1. BaRuAs [#129], lattice fixed to that of BaRuP: MACE-MPA-0 (machine-learned potential) (remark: without LO-TO splitting) highest Γ-point phonon frequency 255 cm^-1
2. Ga$_{4}$AlP$_{4}$Sb [#44], (001) plane strained biaxially by -3%: r²SCAN (remark: without LO-TO splitting) highest Γ-point phonon frequency 461 cm^-1
3. Sr$_{2}$TlTaO$_{6}$ [#12]: r²SCAN E$_{f}$ -2.70 eV atom⁻¹
4. SrZnO2 [Cmcm]: optB88-vdW average electron effective mass 0.30 mₑ